First-principles data

Task: estimate the DFT (PBEsol) result for Cd replacing Cu in Y₂ScNiCu₂Al₃ (Amm2, no. 38) (1 out of 8).
Answer: electronic density of states near the Fermi level (within about 0.4 eV) 0.725 states/eV per atom